Computed values

gaseous PF2Cl, name: chlorodifluorophosphine / PBE0-D3(BJ)//ωB97X-D3(BJ) / vertical ionization energy: 11.22 eV
gaseous InF3(py), name: trifluoro(pyridine)indium / r2SCAN-D4//ωB97X-D3(BJ) (remark: not checked against measurements) / vertical ionization energy: 10.55 eV / adiabatic ionisation energy (cation relaxes to weakly associated fragments): 10.10 eV / vertical first electron affinity: 0.84 eV / adiabatic electron affinity EA_ad: 1.39 eV / anion vertical detachment energy: 1.75 eV
gaseous Sn(CH2SiMe3)Cl3, name: trichloro(trimethylsilylmethyl)tin / r2SCAN-D4//ωB97X-D3(BJ) (remark: not checked against measurements) / vertical ionization energy: 9.68 eV / vertical first electron affinity: 0.41 eV / adiabatic electron affinity EA_ad: 1.89 eV / anion vertical detachment energy: 3.24 eV
gaseous Ru(OH)2, name: dihydroxoruthenium / r2SCAN-D4//ωB97X-D3(BJ) (remark: not checked against measurements) / vertical ionization energy: 8.82 eV / vertical first electron affinity: 1.30 eV / adiabatic electron affinity EA_ad: 1.46 eV / anion vertical detachment energy: 1.56 eV
gaseous CoI, name: cobalt monoiodide / r2SCAN-D4//ωB97X-D3(BJ) (remark: not checked against measurements; an electronic state is unsure) / vertical ionization energy: 8.12 eV / adiabatic IE: 8.10 eV
gaseous ReCl4, name: rhenium tetrachloride / r2SCAN-D4//ωB97X-D3(BJ) (remark: not checked against measurements) / vertical ionization energy: 8.45 eV / adiabatic IE: 7.94 eV / vertical first electron affinity: 2.27 eV / adiabatic electron affinity EA_ad: 3.27 eV / anion vertical detachment energy: 4.01 eV
gaseous WCpH, name: (cyclopentadienyl)hydridotungsten / PBE0-D3(BJ)//ωB97X-D3(BJ) (remark: not checked against measurements) / vertical ionization energy: 6.42 eV / adiabatic IE: 6.26 eV / vertical first electron affinity: 0.64 eV / adiabatic electron affinity EA_ad: 0.68 eV / anion vertical detachment energy: 0.67 eV
gaseous SnOBr, name: bromooxotin / CCSD(T)//ωB97X-D3(BJ) (remark: not checked against measurements) / vertical ionization energy: 10.04 eV / adiabatic ionization energy (rearranged cation): 8.20 eV / vertical first electron affinity: 3.08 eV / adiabatic electron affinity EA_ad: 3.47 eV / anion vertical detachment energy: 3.74 eV
gaseous SiH3Me, name: methylsilane / CCSD(T)//ωB97X-D3(BJ) (remark: not checked against measurements) / vertical ionization energy: 11.76 eV / adiabatic IE: 10.47 eV
gaseous B(CH2SiMe3)Cl2, name: dichloro(trimethylsilylmethyl)borane / r2SCAN-D4//ωB97X-D3(BJ) (remark: this method's mean absolute error is over its lab check's limit) / vertical ionization energy: 9.78 eV
gaseous Ti(NCO)4, name: tetrakis(isocyanato)titanium / PBE0-D3(BJ)//ωB97X-D3(BJ) (remark: not checked against measurements) / vertical ionization energy: 10.57 eV / adiabatic IE: 10.46 eV / vertical first electron affinity: 2.28 eV / adiabatic electron affinity EA_ad: 2.86 eV / anion vertical detachment energy: 3.57 eV
gaseous TiH2F2, name: difluorodihydridotitanium / CCSD(T)//ωB97X-D3(BJ) (remark: not checked against measurements) / vertical ionization energy: 11.96 eV / adiabatic ionization energy (rearranged cation): 8.18 eV / vertical first electron affinity: 1.30 eV / adiabatic electron affinity EA_ad: 1.74 eV / anion vertical detachment energy: 2.06 eV
gaseous CrOBr3, name: tribromooxochromium / ωB97M-V//ωB97X-D3(BJ) (remark: not checked against measurements; unsure, as CCSD(T) disagrees; the double hybrid and the other functionals disagree) / vertical ionization energy: 10.14 eV / anion vertical detachment energy: 4.99 eV
gaseous LuCl3, name: lutetium trichloride / PBE0-D3(BJ)//ωB97X-D3(BJ) (remark: not checked against measurements) / vertical ionization energy: 11.01 eV / adiabatic IE: 10.56 eV / vertical first electron affinity: 1.48 eV / adiabatic electron affinity EA_ad: 1.58 eV / anion vertical detachment energy: 1.79 eV
gaseous Ru(allyl)I, name: (allyl)iodoruthenium / B2GP-PLYP-D3(BJ)//ωB97X-D3(BJ) (remark: not checked against measurements) / vertical ionization energy: 8.07 eV / adiabatic electron affinity EA_ad: 2.00 eV
gaseous Si(SiMe3)F2, name: difluoro(trimethylsilyl)silicon / ωB97M-V//ωB97X-D3(BJ) (remark: not checked against measurements) / vertical ionization energy: 7.56 eV / vertical first electron affinity: 0.96 eV / adiabatic electron affinity EA_ad: 1.63 eV / anion vertical detachment energy: 2.07 eV